Computed values

Crystal  Space group  Case  Theory  Remark  Result  observed
Cu<sub>2</sub>SnWO<sub>6</sub>  No. 148  -  PET-OMat-S (machine-learned potential)  -  frequency of the lowest Γ-point optical mode (negative values denote imaginary frequencies) 76.92 1/cm  -
rutile TiO<sub>2</sub>  No. 136  -0.5% biaxial strain in the (001) plane  DFT-PBEsol  -  frequency of the lowest Γ-point optical mode (negative values denote imaginary frequencies) 78.01 1/cm; mean clamped-ion dielectric constant 7.909; n<sub>avg</sub> (long-wavelength limit, mean over directions) 2.812; double refraction (n<sub>e</sub> − n<sub>o</sub>) 0.236  unstrained TiO2 (rutile, P42/mnm): electronic permittivity = 7.3 (square of refractive index), refractive index = 2.71 (pigment), size of the birefringence = 0.287 (at 589 nm)
α-WO<sub>3</sub>  No. 129  -  PET-OMat-S (machine-learned potential)  -  frequency of the lowest Γ-point optical mode (negative values denote imaginary frequencies) -25.62 1/cm  -
Ba2SrSn3O9  Cmmm  -  MACE-MPA-0 (machine-learned potential)  -  frequency of the lowest Γ-point optical mode (negative values denote imaginary frequencies) 45.62 1/cm  -
Ru<sub>4</sub>Ge<sub>3</sub>Pb  No. 146  -  PET-OMat-S (machine-learned potential)  -  frequency of the lowest Γ-point optical mode (negative values denote imaginary frequencies) 83.38 1/cm  -
Li<sub>2</sub>PdIn  No. 216  -  PET-MAD-S 1.6 (machine-learned potential)  -  frequency of the lowest Γ-point optical mode (negative values denote imaginary frequencies) 136.8 1/cm  -
Sr2TlAsI2  P-6m2  +2.25% biaxial strain in the (0001) plane  PET-MAD-S 1.6 (machine-learned potential)  -  frequency of the lowest Γ-point optical mode (negative values denote imaginary frequencies) 32.87 1/cm  -
HfZr  P-6m2  -  PET-OMAD-S (machine-learned potential)  -  frequency of the lowest Γ-point optical mode (negative values denote imaginary frequencies) 77.40 1/cm  -
SnZnSe<sub>2</sub>  No. 166  -  DFT-PBE  -  frequency of the lowest Γ-point optical mode (negative values denote imaginary frequencies) -44.22 1/cm  -
Ga<sub>3</sub>Al<sub>3</sub>As<sub>5</sub>Sb  No. 156  -  GFN1-xTB (tight binding)  -  frequency of the lowest Γ-point optical mode (negative values denote imaginary frequencies) 24.24 1/cm  -
TiSiN2O  Cc  -  MACE-MPA-0+D3(BJ) (machine-learned potential)  doubtful: it relaxed to a cell whose proportions differ from the given one's by over 8%  frequency of the lowest Γ-point optical mode (negative values denote imaginary frequencies) 115.2 1/cm  -
Pb<sub>2</sub>CuIn  No. 123  -  DFT-PBEsol  -  frequency of the lowest Γ-point optical mode (negative values denote imaginary frequencies) -41.46 1/cm  -
LiTaS<sub>3</sub>  No. 161  -  DFT-PBE  -  frequency of the lowest Γ-point optical mode (negative values denote imaginary frequencies) 47.62 1/cm  -
Zn2SeTe  R3m  -  Stillinger-Weber (force field)  -  frequency of the lowest Γ-point optical mode (negative values denote imaginary frequencies) 76.20 1/cm  -
matlockite PbFCl  -  -  SevenNet-l3i5 (machine-learned potential)  -  frequency of the lowest Γ-point optical mode (negative values denote imaginary frequencies) 33.09 1/cm  -
LuGaO<sub>3</sub>  No. 194  +1% biaxial strain in the (0001) plane, other dimensions held  PET-OMAD-S (machine-learned potential)  -  frequency of the lowest Γ-point optical mode (negative values denote imaginary frequencies) 65.53 1/cm  -